Task: estimate the HSE06 result for NaScMnCl6 [P312].
Answer: total magnetic moment per atom 0.56 μB/atom

Q: What does r2SCAN give for Fe3Co4Ge [P4/mmm] (at 2 GPa)?
A: The total magnetic moment per atom is 1.97 μB/atom.

Task: estimate the PBEsol+SOC result for FeNiO3 [R-3].
Answer: total magnetic moment per atom 0.30 μB/atom

Task: estimate the HSE06 result for RhLi3O4 [Cmmm] (+2% biaxial strain in the (010) plane).
Answer: total magnetic moment per atom 0.00 μB/atom

Q: What does PBEsol give for SnAl3Co4 [P4/mmm] (on the lattice of Co4Al3Ge)?
A: The total magnetic moment per atom is 0.12 μB/atom.

Q: What does vdW-DF-cx+SOC give for Cu2CoPt6W3 [Cmmm]?
A: The total magnetic moment per atom is 0.19 μB/atom.

Q: What does vdW-DF2 give for V4Se3S5 [Cm]?
A: The total magnetic moment per atom is 0.33 μB/atom.

Task: estimate the r2SCAN result for Ba2Co2Zn [R-3m].
Answer: total magnetic moment per atom 0.75 μB/atom